First-principles data

ZnLu2Se4 (space group Fd-3m, No. 227) by r2SCAN+rVV10 => mean atomic volume 25.3 Å³ per atom
Al2YGe (space group P4/mmm, No. 123) by r²SCAN => Re εr at 633 nm wavelength -10, imaginary relative permittivity (2nk) at 633 nm 24
RuNaRbO3 (space group C2/c, No. 15) by r²SCAN => valence-band hole effective mass at an angle of 14° to c 1.8 m_0, b-axis hole mass mh,b 8.1 m_0, hole eff. mass (14° from bc-plane normal) 8.2 m_0
CdIn2Se4 (space group P-42m) by HSE06 => calculated VBM–CBM gap 1.82 eV [measured: band gap = 1.51 eV (α, 300 K, indirect, absorption)]